Computed values

SiO2(101) (α-cristobalite, 4.9 single silanols/nm²), band of the skeletal bend at CH bonded to two C and Hf (the lower in wavenumber of 2 such; 2 modes per cell) at the reacting site after the step O-H* + HfCp(NMe2)3 → O-Hf(C5H5)(NMe2)2* + HNMe2, cell area 1.6 nm²
functional: rev-vdW-DF2
remark: such values missed their lab check in r2SCAN+rVV10; the product may have lower forms
intensity-weighted band centre (harmonic): 607 cm^-1

Si(110) covered with hydrogen except at the reacting site, band of the bend of SiH bonded to two Cl and Ge (the higher in wavenumber of 2 such; one mode per cell) at the reacting site after the step SiH2Cl2(g) → SiHCl2* + H* (at two bonded surface atoms (bare Ge and bare Ge)), cell area 1.3 nm²
functional: rev-vdW-DF2
remark: the product may have lower forms
ν̃_harm: 753 cm^-1

monoclinic HfO2, complex formed by Si incorporated on the Hf sublattice and a N interstitial defect, charge -1, at a 4-fold site of O, C1 symmetry, local vibrational mode: the 2nd highest of 4
functional: RPBE at r²SCAN's lattice
remark: its lab check passed, but had no case like this
ν_harm: 876 cm^-1

β-Si3N4(0001) covered with NH2 (6.0 nm⁻²) and NH (6.0 nm⁻²), band of the symmetric N-H stretch of NH2 bonded to Mo (one mode per cell) at the reacting site after the step N-MoF5* + NH3 → N-MoF4(NH2)* + HF (earlier: MoF6 binds at N-H and loses F as HF; one surface proton had also moved), cell area 1.5 nm²
functional: rev-vdW-DF2
remark: such values missed their lab check in r2SCAN+rVV10; the product may have lower forms
ν̃_harm: 3392 cm^-1

HfZrO4 (space group Pc), Al on Zr's site next to interstitial H, polar orthorhombic phase, Hf and Zr in alternate (001) planes, charge 0, C1 symmetry, local vibrational mode: the 2nd highest of 2 found about its light atoms, a bend or wag of H across its bond to O
functional: PBEsol at r²SCAN's lattice
remark: further local modes may be missing
ν_harm: 1095 cm^-1

4H-SiC (space group No. 186), complex formed by Be incorporated on the Si sublattice and an O interstitial defect, 4H polytype, charge -2, Cs symmetry, local vibrational mode: the 2nd highest of 5, mostly of atoms other than the defect's O and Be
functional: HSE06 at r²SCAN's lattice
ν_harm: 1020 cm^-1

hydroxylated α-Al2O3(0001), with 15.3 bridging OH per nm², band of the O-H stretch of OH bonded to two Al (the lower in wavenumber of 2 such; 3 modes per cell) at the reacting site before the step O-H* + MoF6 → O-MoF5* + HF, 1.4 nm² cell
functional: DFT-PBEsol
remark: such values missed their lab check in r2SCAN+rVV10
intensity-weighted band centre (harmonic): 3675 cm^-1